First-principles data

* Pd9Fe2Mg (space group P4/mmm), Ru_Fe, 1/8 substitution: DFT (PBEsol) (remark: doubtful) M_tot per cell 32.68 μB
* VB2F8 (space group C2/m), Li_i (q = 0), 33-atom supercell: rVV10 M_tot per cell 10 μB, highest spin moment of any atom 2.653 μB